DFT results

r²SCAN run on Ga2 Hf1 Zn2 Zr1 (P-3m1) finished: interband contribution to ε2 at 3 eV = 15, interband contribution to ε2 at 5 eV = 14
r2SCAN+rVV10 run on Cl8 Ga2 Mg1 (C2/c) finished: Vzz(Mg) = -0.30 ×10²¹ V/m², EFG asymmetry parameter η at the Mg site = 0.18, magnitude of CQ(Mg) = 1.42 MHz, highest NQR transition frequency for Mg = 0.423 MHz, Vzz(Ga) = -5.04 ×10²¹ V/m², EFG asymmetry parameter η at the Ga site = 0.47
r2SCAN+U run on CoFeTa4O12 (Cmmm) finished: second-order elastic constant C11 = 419 GPa, second-order elastic constant C12 = 29.8 GPa, second-order elastic constant C13 = 149 GPa, second-order elastic constant C22 = 408 GPa, second-order elastic constant C23 = 157 GPa, second-order elastic constant C33 = 372 GPa
r²SCAN run on Pd2TiIn (Fm-3m) finished: ⟨V_Bader⟩(Pd) = 19.4 Å³, ⟨V_Bader⟩(Ti) = 10.5 Å³, ⟨V_Bader⟩(In) = 16.4 Å³
r2SCAN+rVV10 run on Au2 P2 Rb2 S6 (C2/m) finished: occupied S 3p band center relative to the valence band maximum = -2.58 eV
r2SCAN shifted to the HSE06 gap run on Ba5Hf2N6 (P-1) finished: calculated E_onset − Eg = 0.28 eV, photon energy at which the direct absorption coefficient reaches 10 μm⁻¹ = 3.11 eV, direct absorption coefficient at 589 nm = 0.00 per μm, η_max of an ideal 0.5 μm thick solar cell (direct transitions only) = 8.7 %
r2SCAN shifted to the HSE06 gap run on RbLiTeO3·2H2O (P1) finished: n (λ = 589 nm, E at 24° to a) = 1.61, principal index of refraction at λ = 589 nm with vibration direction 12° from c = 1.67, n(589 nm, E nearly ⊥ ac) = 1.69
r²SCAN run on Ba2Pd6AgB (R-3m) finished: interband contribution to ε2 at 3 eV = 9.3, interband contribution to ε2 at 5 eV = 5.3
HSE06 run on Cl6 In1 Mg1 Np1 (P-31c) finished: calculated direct band gap = 3.85 eV
r2SCAN+rVV10 run on Ba3 S5 V1 (Pnma) finished: conduction-band effective mass = 16.00 mₑ
r²SCAN run on graţianite (Bi2MnS4) finished: second-order elastic constant C44 = 1.7 GPa, second-order elastic constant C55 = 25.0 GPa, second-order elastic constant C66 = 32.3 GPa, second-order elastic constant C15 = -2.6 GPa, second-order elastic constant C25 = 1.6 GPa, second-order elastic constant C35 = 0.4 GPa
r²SCAN run on Au4 Ba2 In1 Sn3 (P-4m2) finished: D(EF) with spin-orbit interaction = 0.44 per eV per atom
r²SCAN run on Cs3Ag2HP4O14 (P-1) finished: Bader partial charge averaged over Cs sites = 0.91 e, Bader partial charge averaged over Ag sites = 1.11 e, Bader partial charge averaged over H sites = 0.67 e, Bader partial charge averaged over P sites = 3.84 e, Bader partial charge averaged over O sites = -1.50 e
r²SCAN run on Pd1 Sc1 Y1 Zn1 (F-43m) finished: interband contribution to ε2 at 0.5 eV = 99, interband contribution to ε2 at 0.75 eV = 31, interband contribution to ε2 at 1 eV = 12, interband contribution to ε2 at 1.25 eV = 7.4, interband contribution to ε2 at 1.5 eV = 9.2, interband contribution to ε2 at 2 eV = 7.1
r2SCAN+rVV10 run on C15H10BrFO2S (P-1) finished: magnitude of CQ(Br) = 551 MHz, highest NQR transition frequency for Br = 276 MHz, Vzz(F) = 27.1 ×10²¹ V/m², EFG asymmetry parameter η at the F site = 0.17
r²SCAN run on La1 Ni9 Zn2 (P4/mbm) finished: Bader partial charge averaged over La sites = 1.47 e, Bader partial charge averaged over Ni sites = -0.22 e, Bader partial charge averaged over Zn sites = 0.26 e